First-principles data

With r2SCAN, we obtain for a complex of an O vacancy and an In vacancy in bixbyite indium(III) oxide (charge state -1, at the In site coordinated by 6 O at 2.13–2.23 Å) a 2-atom average of the O net atomic charge (Bader) at 2.4 Å from the defect center of -1.25 e, an In Bader charge (one atom, 2.8 Å from the defect center) of 1.86 e, an O Bader charge (one atom, 2.8 Å from the defect center) of -1.25 e, an O Bader charge (one atom, 3.0 Å from the defect center) of -1.25 e, an In Bader charge (one atom, 3.1 Å from the defect center) of 1.86 e and an In Bader charge (one atom, 3.2 Å from the defect center) of 1.86 e.